Calculated properties

Calculations on Bi₂SnCaO₈ (Immm) with HSE (remark: doubtful: it includes the strain energy of another functional's geometry) yield a relative energy vs. Cmmm ordering of 58.42 meV/atom. Calculations on ordered Ba₀.₂₅Ca₀.₇₅S (Cmmm) (atomic ordering with P2/m symmetry) with r²SCAN yield a relative energy vs. Cmmm ordering of -0.005 meV/atom. Calculations on CrMo₆Ta (Cm) with r2SCAN+rVV10 (remark: doubtful: it includes the strain energy of another functional's geometry) yield a relative energy vs. Cmmm ordering of -5.923 meV/atom. With LDA, we obtain for ordered Mg₀.₂₅Cd₀.₇₅O (Cmmm) (atomic ordering with Immm symmetry) (remark: doubtful: it includes the strain energy of another functional's geometry) a relative energy vs. Cmmm ordering of 0.002 meV/atom. Calculations on Ca₂SiTe₄ (Imma) (Imma ordered phase, 46% dissimilar pairs) with LDA (remark: doubtful: it includes the strain energy of another functional's geometry) yield a relative energy vs. Cmmm ordering of 120.0 meV/atom. Calculations on SnCdPb₂Te₄ (Imma) (Imma ordered phase, 46% dissimilar pairs) with r²SCAN yield a relative energy vs. Cmmm ordering of -13.90 meV/atom. Calculations on Ca2CoCuO4 (Immm) (Immm order with 50% unlike pairs) with BEEF-vdW (remark: doubtful: it includes the strain energy of another functional's geometry) yield a relative energy vs. Cmmm ordering of -22.83 meV/atom. With PET-OMat-S (machine-learned potential), we obtain for WTeO₆ (P6/mmm) a relative energy vs. Cmmm ordering of 6.128 meV/atom. Calculations on IrY₄Te₃ (Cmmm) (atomic ordering with Imma symmetry) with OFR2 (remark: doubtful: it includes the strain energy of another functional's geometry) yield a relative energy vs. Cmmm ordering of -0.029 meV/atom. With SevenNet-0 (machine-learned potential), we obtain for Bi₂TaYO₈ (Immm) (remark: doubtful: the cells may differ in a second way, such as a distortion that only some of them made, so their differences needn't come from the stated change) a relative energy vs. Cmmm ordering of -14.47 meV/atom. With PET-MAD-S 1.6 (machine-learned potential), we obtain for WAlO4 (Immm) a relative energy vs. Cmmm ordering of 100.9 meV/atom.